First-principles data

Hf4InGa (C2/m) by HSE06 → electronic density of states near the Fermi level (within about 0.2 eV) 0.355 states/eV per atom
Al2GaInSb4 (I-4) by PBEsol (remark: without LO-TO splitting) → highest phonon wavenumber at q = 0 (without LO–TO splitting) 317 cm⁻¹
CuSn5 (Cmmm) by PBEsol → ΔEf 0.06 eV/atom
Cs4BeAs2 (R-3m) by PBEsol (remark: doubtful) → static k value 9.3